First-principles data

the reaction AlH3F* + RuF4* → RuHF4* + AlH2F* on Al-terminated RuAl(100) was studied in harmonic transition-state theory on r²SCAN+rVV10//rev-vdW-DF2 (remark: the same calculation in rev-vdW-DF2 missed its lab check on barriers; the barrier may be too low, as DFT didn't follow the whole path), where its log10 of the forward rate coefficient in s⁻¹ per surface site at 200 °C, for unit coverages of the reactants equals -6.9, its log10 of the forward rate coefficient in s⁻¹ per surface site at 300 °C, for unit coverages of the reactants equals -3.3, its log10 of the forward rate coefficient in s⁻¹ per surface site at 400 °C, for unit coverages of the reactants equals -0.7 and its log10 of the reverse reaction rate per site in s⁻¹ at unit coverages and 300 °C equals 4.4.
the gas-phase dissociative electron attachment e⁻ + GeMe3(CF3) → GeMe3⁻ + CF3 was studied in PBE0-D3(BJ)//ωB97X-D3(BJ) (remark: not checked against measurements), where its thermochemical threshold at 0 K equals 2.27 eV.
Within optB88-vdW//r²SCAN+rVV10, the reaction Hf(NMe2)4 → HfC8H24N4(H)* (in which the surface's O-H bond parts, with what it took from the surface in brackets; Hf(NMe2)4 = tetrakis(dimethylamido)hafnium) at a full inhibitor layer of 3-hexyne (bound by hexyne + H* → C6H11*; 2.5 per nm²) on a-HfO2 with an OH site density of 6.7 sites/nm² (lateral cell area: 1.19 nm²) (remark: not checked against measurements; a product has no bond to the surface, and might desorb; one patch of a glass that a learned potential made) is found to have an energy change of reaction from isolated reactants to adsorbed products of -0.67 eV.
Within rev-vdW-DF2, the reaction Ru(C6H6)(chd)(g) + 5/2 (CH3)3CNH2(g) → Ru(s) + 39/4 C2H4(g) + 5/2 HCN(g) (chd: 1,3-cyclohexadiene) (remark: this method missed its lab check, putting depositions too far uphill) is found to have a ΔE_el for the reaction of 10.72 eV, a Gibbs free energy of reaction at 200 °C and 1 bar partial pressure of each gas of 2.74 eV, a Gibbs free energy of reaction at 300 °C and 1 bar partial pressure of each gas of 1.26 eV and a Gibbs free energy of reaction at 400 °C and 1 bar partial pressure of each gas of -0.19 eV.
an isolated system of one neutral silicon atom and one neutral chlorine atom (collision treated classically, repulsive wall only, lowest state found, as a function of relative translational energy) was studied in scalar-relativistic Hartree-Fock (remark: not checked against measurements), where its σ_m at 100 eV equals 3.21 Å², its σ_m at 300 eV equals 1.69 Å², its σ_m at 1000 eV equals 0.748 Å² and its σ_m at 3000 eV equals 0.311 Å².
The reaction O-H* + Mo(PhEt)2 → O-Mo(PhEt)(PhEt·H)* (Mo(PhEt)2 = bis(ethylbenzene)molybdenum) at a full inhibitor layer of trimethoxy(propyl)silane (bound by Si(nPr)(OMe)3 + H* → SiC5H13O2* + CH4O; 2.8 per nm²) on a-SiO2 with an OH site density of 4.1 sites/nm² (in-plane cell area 1.45 nm², pressure of the gas 10 Pa) was studied in transition-state theory on HSE06-D3(BJ)//r²SCAN+rVV10 (remark: not checked against measurements; an unconfirmed saddle; one patch of a glass that a learned potential made; the slab has a lower form; with estimated vibrations), where its log10[k(250 °C)/s⁻¹] for the adsorbed precursor state reacting equals -30.3.
Ag_Si in beta-silicon nitride (lowest formation energy configuration for each q) was studied in HSE06 (remark: not checked against measurements), where its minimum eigenvalue of the elastic dipole tensor P(q = -3), electron chemical potential at the VBM (positive for a defect that expands the host) equals 18.0 eV, its second-largest principal value of the elastic dipole tensor P_ij at q = -3 with the Fermi level at the valence band edge (positive sign for expansion) equals 30.8 eV and its maximum principal elastic dipole, charge -3, E_F − E_VBM = 0 (positive for expansion) equals 31.7 eV.
The reaction CH3* + H* → CH4(g) (recombinative desorption) at neighbouring atoms of two dimers in one row (Si-CH3 and Ge-H) on otherwise adsorbate-free Si(001)-(2×1) (2.36 nm² slab cell) was studied in HSE06-D3(BJ)//r²SCAN+rVV10 (remark: r2SCAN+rVV10 missed its lab check on barriers), where its activation energy barrier (E_a) equals 2.59 eV and its activation energy of the reverse reaction starting from the adsorbed products equals 1.59 eV.
the complex of MoH(O)2Br with SiBr(CH3)3 formed when MoO2Br2 and SiH(CH3)3 exchange ligands in the gas phase (calculated as a singlet) was studied in ωB97X-D3(BJ), where its S − ΣS(free reactants) at 298 K, 1 bar equals -155.6 J/(mol K) and its Hirshfeld partial charge summed over the first reactant's atoms equals -0.12 e.
Within ωB97M-V/SMD//B3LYP-D4, H2SO4 attack on a Ga(OH)2(H2O)-AsH2 cluster representing GaAs with Ga–As bond rupture in aqueous medium (route starting with metal binding of the new group, in 1 M pre-associated etchant with 3 extra explicit solvent waters) (remark: this method missed its lab check; includes the metal's uptake of water; the metal may hold too few waters) is found to have a G(product complex) − G(separated reactants) at 25 °C of -41.1 kJ mol⁻¹.
The reaction AlBr3* → AlBr3(g) at the added Al atom (originally bonded to 5 F) on α-AlF3(01-12) with one added AlF3 unit (1.92 nm² cell) was studied in ωB97M-V//r²SCAN+rVV10 (remark: not checked against measurements; a state may be metastable), where its energy to desorb the etch product equals 2.76 eV.
Within r²SCAN+rVV10, the reaction Si-H* + GaEt3 → Si-GaEt2* + C2H6 (ligand exchange on a hydrogen-ended surface) on Si(100)-(2×1), with one H on each dimer atom (1.18 nm² cell) (remark: not checked against measurements) is found to have an E(TS) − E(adsorbed reactants) of 0.90 eV, an E(TS) − E(separated reactants) of 0.25 eV, an E_a,rev (from adsorbed products) of 1.59 eV and an overall barrier E_b (biggest climb from any state to a downstream state, up to and including desorption) of 0.90 eV.
Within PBEsol, a single Ru adatom on W(110) with Zr in a quarter of its top layer (remark: the same calculation in r2SCAN+rVV10 missed its lab check on metal adatoms; the added element's arrangement is assumed) is found to have a ΔE_ads from the free atom (negative = exothermic) of -7.619 eV.
The reaction HfCl4 → HfCl3* + Cl* at a full inhibitor layer of pyridine (bound by pyridine → C5H4N* + ½ H2; 4.6 per nm²), less one molecule per cell, on clean Mo(110) (in-plane cell area 1.54 nm², pressure of the gas 10 Pa) was studied in transition-state theory on rev-vdW-DF2//r²SCAN+rVV10 (remark: not checked against measurements; an unconfirmed saddle; the inhibitors move aside, over an unknown barrier; with estimated vibrations), where its activation energy for reaction out of the adsorbed state from the Arrhenius equation at 250 °C equals 0.62 eV, its log10[k(250 °C)/s⁻¹] for the adsorbed precursor state reacting equals 7.1, its log10 of the back-reaction rate constant in s⁻¹ at 250 °C equals 10.9 and its log10 of the site-normalized forward reaction rate in s⁻¹ at 250 °C, treating the reaction as irreversible equals 4.0.
Within ωB97X-D3(BJ), gaseous Ge(SiMe3)Cl3⁺ (doublet, cation of: trichloro(trimethylsilyl)germane) is found to have a Ge–Si separation of 2.666 Å, a Ge–Cl distance (center to ligand) of 2.091 Å, a chlorine–germanium–chlorine angle of 114 deg and a θ_Cl-Ge-Si of 104 deg.
Within RPBE, an O vacancy near an interface of the HfO2/SiO2/Si(001) stack (0.7 Å into the amorphous SiO2 from interface 1, the upper (001) face of Si against SiO2, total charge 0, reaction: Si-Si + HF → Si-F + H-Si) (remark: one path at one site in one model; an end point may not be fully relaxed; the reactants have a lower arrangement; not checked against measurements) is found to have an energy change from the isolated neutral site and gaseous HF to the initial state of 0.21 eV.
the gas-phase oxidative addition Ru(Me-amd)2(CO) + NH3 → RuH(Me-amd)2(NH2)(CO) (Me-amd: N,N'-dimethylacetamidinate) was studied in r²SCAN-D4//ωB97X-D3(BJ) (remark: the same calculation in ωB97M-V missed its lab check on transition metals' reaction enthalpies; a species has a lower, rearranged form), where its reaction enthalpy ΔH_r (298 K) equals 33.2 kJ mol⁻¹.
Within r²SCAN+rVV10, tetrakis(dimethylamido)hafnium adsorbed on a full inhibitor layer of thiophene (bound by thiophene → C4H3S* + ½ H2; 4.7 per nm²), less one molecule per cell, on clean Cu(111) (lateral cell area: 1.48 nm²) is found to have a shortest distance from the molecule's Hf to an inhibitor's H of 3.14 Å, a z(Hf, precursor) − z(top heavy atom, undisturbed layer) of 2.6 Å and a net Bader charge of the adsorbed molecule of 0.00 e.
Within HSE06-D3(BJ)//r²SCAN+rVV10, the reaction Co(CH3CN)2* + 2 Cl* → Co vacancy + CoCl2(CH3CN)2(g) at a top Co atom (originally bonded to 5 Cl) on CoCl2(10-14) (1.49 nm² cell) (remark: not checked against measurements) is found to have an energy to desorb the etch product of 2.58 eV.
Within PBE0-D3(BJ)/SMD//B3LYP-D4, the cleavage of the Si-N bond in Si(OH)3-N(SiH3)2 (Si3N4 cluster model) by aqueous HF in the presence of H3PO4 (reactants plus 3 explicit H2O, preformed etchant complex conc. 1 M, associative mechanism) (remark: this method missed its lab check; the change with temperature is unreliable; ωB97M-V's Si-N barriers are far below those from measured etch rates) is found to have a log10 of the Eyring rate constant per bond (s⁻¹) at 80 °C and 1 M preassociated etchant of 2.5 and a log10 of the Eyring rate constant per bond (s⁻¹) at 160 °C and 1 M preassociated etchant of 2.3.
Within rev-vdW-DF2, Pd5B2 [C2/c] is found to have a d_min(B-Pd) of 2.130 Å and a nearest-neighbor Pd-Pd distance of 2.714 Å.
Within r²SCAN+rVV10, rutile TiO2 with 1 Al for Ti and 1 Ta for Ti in 8 formula units (lowest arrangement found, (110) film clamped to the lattice of SnO2, space group Cm) (remark: not checked against measurements; functionals give different space groups; for one orientation of the dopants) is found to have a maximum displacement of oxygen atoms from their ideal sites of 0.17 Å.
Zn_Ga substitutional defect at a 30° Shockley partial with Ga core in gallium(III) arsenide (GaAs) [F-43m] (Burgers vector 1/6⟨112⟩, line along ⟨110⟩, glide plane (111), core structure: glide set, with its core atoms paired along the line, one defect per 16.0 Å of line) was studied in HSE06 on r²SCAN geometries (remark: not checked against measurements), where its stable q (core site, E_F − E_V = E_g/2) equals 1 e and its thermodynamically stable defect charge state in bulk, midgap Fermi level equals -1 e.
the splitting of a free SnH2I molecule into neutral SnHI and H fragments was studied in r²SCAN-D4//ωB97X-D3(BJ) (remark: not checked against measurements), where its bond dissociation energy at 0 K equals 1.71 eV.
the Sc-rich antiphase boundary on (1 0 0) with displacement vector 1/2[1 -1 0] in L12 Al3Sc was studied in r2SCAN, where its excess volume per area (against the perfect crystal with as many atoms) equals 0.27 Å, its nearest-neighbor Al-Al distance (shortest) equals 2.89 Å, its minimum Al–Sc separation equals 2.85 Å and its nearest-neighbor Sc-Sc distance (shortest) equals 3.13 Å.
Within HISS, an O vacancy near the interface of amorphous SiO2 on amorphous InGaZnO4 (1.3 Å into the amorphous InGaZnO4 from interface 1, at a site bonded to 1 Ga + 2 In) (remark: one site in one model; a metastable level in HSE06; the glass itself may hold the carrier; not converged with the cell's size; the same calculation in HSE06 missed its lab check) is found to have an E(+1/0) − E_V, with E_V of amorphous InGaZnO4 of 2.67 eV.
A Cl atom (bonded to Mo) of intact adsorbed MoO2Cl2 on hydroxylated monoclinic ZrO2(-111), with 4.5 bridging OH per nm² (coverage 0.75 per nm²) was studied in PBEsol ΔSCF on r²SCAN+rVV10 geometries (remark: its lab check passed, but had no case like this; a bond of the surface opens), where its Cl 2p3/2 core-electron binding energy (CEBE) from the adsorbate-free substrate's vacuum level on a scale anchored to one measured line equals 203.78 eV.
Within r²SCAN+rVV10, the reaction H2O(g) → O(surface) + H2(g) on bare Al(111) following oxygen adsorption, 21.8 × 10¹⁴ cm⁻² O added (lateral cell area of 0.83 nm²) (remark: this method missed its lab check; a rebuilt layer, which a real surface needn't reach) is found to have a mean ΔE_rxn from zero up to this coverage of -2.67 eV.
The band of the Si-O stretch of O bonded to Si and two Zn (one mode per cell) at the reacting site after the step O-H* + SiMe3(NMe2) → O-SiMe3* + HNMe2 on hydroxylated (0001) face of wurtzite-phase ZnO with bridging OH at an areal density of 5.6 nm⁻² (lateral cell size 1.1 nm²) was studied in rev-vdW-DF2 (remark: the slab has an unscreened polarization field; the product may have lower forms), where its d_avg of the bonds involved in the stretching mode equals 1.645 Å.
Ti2ReB2 [P4/mbm] (DFT-r2SCAN optimised crystal structure) was studied in r²SCAN + Boltzmann transport with a constant mean free path (remark: not checked against measurements), where its Δρ_⊥/ρ_0 (orbital, averaged over three axes, Bλ = 100 T·nm) equals 1.3 %, its Δρ_⊥/ρ_0 (orbital, averaged over three axes, Bλ = 1000 T·nm) equals 39 %, its orbital LMR at B × MFP = 100 T nm (mean of three axes) equals 0.57 % and its orbital LMR at B × MFP = 1000 T nm (mean of three axes) equals 6.4 %.
host Zn-O bond close to the interface of an amorphous HfO2 film on amorphous InGaZn4O7 (0.2 Å into the amorphous HfO2 from interface 1, total charge 0, reaction: among the atoms of Zn-O + HF, a step that breaks Zn-O, Zn-O, Hf-O, Hf-F, Hf-O, Hf-O, Hf-F, Hf-O and O-H and forms Ga-O, Hf-O, Hf-O, Hf-O, Hf-F, Hf-F and O-H) was studied in HSE06 (remark: one path at one site in one model; a more direct path may be much lower; not checked against measurements), where its transition-state energy relative to the isolated neutral site and gas-phase HF equals 0.67 eV.
aqueous SiF3-OPO(OH)2 (before any attack on the bond shown by the dash) was studied in ωB97M-V/SMD//B3LYP-D4, where its Si–O(leaving group) Wiberg bond index equals 0.73, its charge of the central Si in Knizia's intrinsic atomic orbital scheme equals 2.18 e, its IAO atomic charge on the departing O atom equals -0.98 e, its E_HOMO equals -11.696 eV and its energy of the lowest unoccupied molecular orbital (which may be diffuse) equals 0.515 eV.